Task: estimate the r²SCAN result for chlorine incorporated on the carbon sublattice (ClC) in 3C-SiC (F-43m, no. 216) (net charge +1 e).
Answer: direction-independent on-site spring constant k of chlorine 9.5 eV/Å²